Calculated properties

RPBE on rescaled r2SCAN geometries run on NiSi2 [Fm-3m, cubic], C interstitial defect (C_i), under 1 bar each of CH4 and H2, if no compound forms (remark: not checked against measurements) finished: log10 of the solubility in C atoms per host atom (100 °C) = -51.5, log10 of the solubility in C atoms per host atom (400 °C) = -25.9, log10 of the solubility in C atoms per host atom (800 °C) = -13.8